DFT results

With r2SCAN meta-GGA, we obtain for a Ga atom (neighbours O at 1.80, 1.82, 1.85 and 1.98 Å; nearest metal Ga at 2.72 Å; 2.71 Å from the defect) at an O vacancy (charge +2; the missing O was bonded to 2 Ga and 1 Zn; nearest metals Ga at 2.7 Å, Ga at 3.2 Å, Ga at 3.3 Å, Zn at 3.4 Å and Ga at 3.5 Å) in amorphous oxide of Ga and Zn in the atomic ratio 1:1 (remark: such values missed their lab check; a learned potential made the glass; includes a lasting rearrangement of the glass) a C_Q(⁷¹Ga) of 31.1 MHz and a quadrupolar asymmetry parameter ηQ of 0.63. Calculations on the aqueous cleavage of the Si-O bond of Si(OH)3-OSO2OH (a cluster model of SiO2 in sulfuric acid) by water (helped by NH3) (3 further explicit waters, etchant at 1 mol/L, associative path) with LC-ωPBE-D3(BJ)/SMD//B3LYP-D4 (remark: this method missed its lab check) yield a ΔG‡(25 °C, largest rise from reactants or any earlier minimum) of 32.6 kJ/mol and a log10 of the reaction rate per bond in 1/s from the Eyring equation at 25 °C with 1 M etchant of 7.1. Calculations on the vacancy–vacancy complex (VC–VC) in diamond (C) (net spin moment: 0 μB for charge +2, 1 μB for charge +1) with HISS yield a mass-weighted lattice relaxation ΔQ between the +2 and +1 charge states of 0.42 amu^½ Å and a largest atomic displacement between the +2 and +1 charge states of 0.04 Å. Calculations on Ni at the Σ13 (31-40)[0001] symmetric tilt grain boundary in hcp Ru (substitutional at the most open Ru site, one solute per 0.83 nm²) with r2SCAN meta-GGA (remark: this method missed its lab check) yield a solute segregation energy, referenced to a substitutional site in bulk Ru (negative values favour segregation) of -0.06 eV. With rev-vdW-DF2//r2SCAN+rVV10, we obtain for the reaction O-Ga(NMe2)2* + H2O → O-Ga(NMe2)(OH)* + HNMe2 (co-reactant's ligand exchange; following O-H* + Ga(NMe2)3 → O-Ga(NMe2)2* + HNMe2; the grafted Ga is bonded to one O and one OH of the surface) on hydroxyl-covered β-Ga2O3(010) surface bearing 5.8 terminal and 5.8 bridging OH groups nm⁻² (1.37 nm² surface cell) (remark: not checked against measurements) an adsorption energy of the reactant before it reacts (negative values mean binding) of -0.80 eV, an overall reaction energy at the best site found, separated reactants to separated products of -0.52 eV and a reaction energy from separated reactants to adsorbed products, before desorption of -0.71 eV. Calculations on rhodium incorporated on the zirconium sublattice (RhZr) in monoclinic ZrO2 (charge +1, spin 1, about C1 symmetry, nucleus: Zr with 7 O at 2.03 to 2.32 Å, 3.45 Å from the atom with the most spin) with r2SCAN on HSE06 geometries (remark: not checked against measurements) yield a ⁹¹Zr quadrupole coupling constant CQ of -19.9 MHz. Calculations on Si3Ge (space group P-4m2) in which N replaces 1.56% of the Ge atoms (1.9×10²⁰ cm⁻³) (ordered alloy host, neutral dopants in a periodic supercell, lattice fixed at undoped r2SCAN values, Cs site, without spin-orbit coupling) with r2SCAN meta-GGA (remark: not checked against measurements; another form is close in energy, and other methods may prefer it) yield a proportion of the CBM wavefunction residing on N of 1.9 % and a CBM spin splitting (minority − majority) of -0.084 eV. With HSE06 hybrid DFT, we obtain for an O vacancy near the interface of Hf0.5Zr0.5O2/SiO2 on Si(001) (2.7 Å into the amorphous Hf0.5Zr0.5O2 from interface 2, the first interface of SiO2 with Hf0.5Zr0.5O2, at a site bonded to 1 Hf + 2 Zr) (remark: one site in one model; includes a wider rearrangement of the stack; not converged with the cell's size; a lower structure may be missing; this method missed its lab check; includes rebonding) a 1D configuration coordinate offset ΔQ, charge states +2/0 of 30.4 amu^½ Å. Calculations on one impact of a neutral 25 eV Ar atom on α-cristobalite SiO2(101) with 4.9 OCH3 per nm² (incident along the normal, aimed at a point 0.1 Å from the highest Si atom, on a line that passes 1.24 Å from H 1.9 Å above the top and 1.33 Å from C 0.8 Å above the top, slab at 0 K, at the moment of the greatest force on the projectile) with RPBE on r2SCAN geometries (remark: not checked against measurements; one trajectory, not a mean) yield a P.E. w.r.t. the resting slab and a non-interacting projectile of 7.43 eV. With rev-vdW-DF2, we obtain for ScI3 adsorbed on Al/Sc-terminated Al3Sc(111) precovered with 3.4 CH3CH(CH2)CH3 per nm² (1.16 nm² cell) (remark: this method missed its lab check on clean surfaces; the layer rearranges into a higher form than its reference, and a lower one may exist) an energy of adsorption (negative = exothermic) of -1.14 eV and a change in adsorbate binding energy from the clean surface (positive = weakened, negative = strengthened) of 2.46 eV. Calculations on an O atom (of a hydroxyl; neighbours Zn at 2.00 Å (which has 4 O), In at 2.17 Å (6 O), In at 2.24 Å (6 O); H at 1.020 Å; 1.02 Å from the defect) at interstitial H (charge +1; as a hydroxyl; nearest metals Zn at 2.3 Å, Zn at 2.4 Å, In at 2.4 Å, Zn at 2.4 Å and In at 2.8 Å) in amorphous oxide of In and Zn in the atomic ratio 1:2 with LAK with a full core hole on r2SCAN geometries (remark: such values missed their lab check; a learned potential made the glass) yield a chemical shift of the O K absorption edge onset vs. the same atom with the defect absent of 1.89 eV and an O K-edge XAS spectral centroid relative to that of the same atom in the absence of the defect of 1.36 eV. With PBEsol on HSE06 geometries, we obtain for the aluminum–tantalum complex (AlHf–TaHf) in ordered Hf0.5Zr0.5O2 [Pc] (polar orthorhombic phase, Hf and Zr in alternate (001) planes, charge +1, spin 1/2, about C1 symmetry, nucleus: O with 2 Hf at 2.02 to 2.22 Å and 1 Zr at 2.15 Å, 2.68 Å from the atom with the most spin) an isotropic hyperfine interaction with the oxygen-17 nucleus of -8.08 MHz, a ¹⁷O anisotropic HFCC A_aniso (A∥ = A_iso + 2A_aniso) of -13.6 MHz, an eQV_zz/h at the ¹⁷O nucleus of 1.60 MHz and a spin-up minus spin-down electron count in the atom's Voronoi cell of 0.086 electrons. Calculations on the first transition state in the aqueous cleavage of the Si-N bond of Si(NHSiH3)(NH2)2-NH2 (a cluster model of silicon nitride) by HO2⁻ (keeping its O-O bond) (3 further explicit waters, etchant at 1 mol/L, associative path; at this point: Si-O forms) with B3LYP-D4/C-PCM yield a Si–N distance to the leaving group of 1.748 Å, an abs(ν_imag) of 129 cm^-1, a length of the forming Si–O bond of 2.420 Å and a ∠(forming bond, bond to LG) of 78 °. With r2SCAN meta-GGA, we obtain for the vacancy–hydrogen complex (V_{P}–H_{i}) in 3C-GaP (charge -1, Cs symmetry, atom: the defect's H, with 1 Ga as neighbours) an on-site IFC along the stiffest principal axis (rest of the lattice fixed) of 9.15 eV/Å², an on-site IFC (intermediate axis, other atoms fixed) of 1.29 eV/Å², a minimum principal value of the onsite force-constant tensor Φii (all other atoms clamped) of 0.97 eV/Å² and a harmonic ZPE(H) − ZPE(D) of 48 meV. With r2SCAN ΔSCF, we obtain for a Ru atom (bonded to 1 O at 1.93 Å and 9 Ru at 2.55 to 2.77 Å; bonded to the added O; 4.1 Å into the electrode from the electrode's other outer plane) at interstitial O (3.5 Å into the electrode from the electrode's outer plane) in a stack of Ru(0001)/a-SiO2/Ru(0001) stack with 1.1 extra O atoms per nm² (remark: atoms' shifts narrowly missed their lab check; one small model of the interface) a ΔEB(Ru 3d) relative to the same atom in the defect-free system of 0.23 eV. With RPBE, we obtain for a 2Ga+1Al-backed N dangling-bond trap near Si3N4 on polar-face Al0.25Ga0.75N (0.8 Å into the Al0.25Ga0.75N from interface 2, the N face, (000-1), of Al0.25Ga0.75N against Si3N4, total charge 0, reaction: N-H + H′2 → N-H′ + HH′) (remark: one path at one site in one model; more than one step, with one saddle converged; not checked against measurements) an activation barrier in the forward direction of 1.50 eV and an ETS − EFS of 1.50 eV. Calculations on the reaction of WH2(CH3)4 with H2 to form WH3(CH3)3 and CH4 in the gas phase with ωB97X-D3(BJ) yield a ΔS‡(298 K, 1 bar) relative to separated reactants on the singlet surface of -135.1 J/(mol K) and a ZPE contribution to ΔH‡ relative to the separated reactants on the singlet surface of 19.8 kJ/mol. Calculations on a Ga atom (bonded to 4 O; 2.49 Å from the defect) at interstitial H (charge -1; as a hydroxyl; nearest metals Zn at 2.5 Å, Ga at 2.5 Å, Zn at 2.6 Å, Zn at 2.7 Å and Zn at 3.0 Å) in amorphous oxide of Ga and Zn in the atomic ratio 1:2 with LAK on r2SCAN geometries (remark: such values missed their lab check; a learned potential made the glass; metals trap two of the electrons, and in HSE06 such forms are almost never as stable as charge +1; includes a lasting rearrangement of the glass) yield a C_Q(⁷¹Ga) of 21.8 MHz. Calculations on an In atom (neighbours O at 2.06, 2.08, 2.10, 2.19 and 2.20 Å; nearest metal Ga at 3.24 Å; 2.18 Å from the defect) at an O vacancy (charge +2; the missing O was bonded to 4 In; nearest metals In at 2.2 Å, In at 2.4 Å, In at 2.7 Å, In at 2.7 Å and In at 3.3 Å) in amorphous oxide of In and Ga in the atomic ratio 3:1 with LAK on r2SCAN geometries (remark: such values missed their lab check, which had only other elements; a learned potential made the glass; includes a lasting rearrangement of the glass) yield a ¹¹⁵In nuclear quadrupole coupling constant (C_Q) of 219 MHz and a quadrupolar asymmetry parameter ηQ of 0.86. Calculations on the band of the symmetric Pt-O stretch of O bonded to three Pt (mixed with the Pt-O stretch of O bonded to Pt and Ru; one mode per cell) at the reacting site after the step RuO4 → RuO3* + O* on bare (111)-oriented Pt (cell area 1.1 nm²) with DFT (PBEsol) (remark: not checked against measurements; the product may have lower forms) yield an infrared intensity per cell for polarization perpendicular to the surface of 1.9 km/mol. With DD-PBE0 on HSE06 geometries, we obtain for a copper interstitial defect (Cu_{i}) in diamond cubic Si (net charge 0, spin state S = 1/2, defect symmetry ~Td) (remark: probably depends on the cell's size) a total net spin on copper atoms of 0.10 electrons and a total net spin on silicon atoms of 0.90 electrons. Calculations on a surface Hf atom (bonded to 6 O, and to Cl of the adsorbate; 3.1 Å below the adsorbate-free surface's top heavy atom) beside intact adsorbed GeCl4 on a-HfO2 with OH coverage of 6.7 nm⁻² (areal coverage of 0.84 per square nanometer) with PBEsol ΔSCF on r2SCAN+rVV10 geometries (remark: its lab check passed, but had no case like this; one small patch, and a learned potential made the glass; its calibration, in a metal, may not carry over; at best metastable, as a reacted form is lower; less sure for a transition metal in a compound) yield a BE(Hf 4f7/2) relative to E_vac of the surface prior to adsorption (single-line experimental calibration) of 20.69 eV. With RPBE//r2SCAN+rVV10, we obtain for the etch step *AsH + HCl(g) → Cl (on 1 Ga) + *AsH-H (HCl splitting its H-Cl bond; once the site has reacted with 1 HCl) on (110) face of GaAs with no preadsorbed species (1.35 nm² surface cell) (remark: not checked against measurements) a ΔE_ads prior to reaction (< 0 when bound) of -0.16 eV and an energy change on forming the product from the separated reactants of 0.07 eV. Calculations on the reaction GaBr* + F* + SiBr4(g) → GaBr2* + SiFBr3(g) at the added Ga atom (originally bonded to 6 F) on GaF3(01-12) with a single GaF3 unit added (2.01 nm² surface cell) with r2SCAN+rVV10 (remark: not checked against measurements; a state may be metastable) yield a ΔE of ligand uptake of -0.83 eV.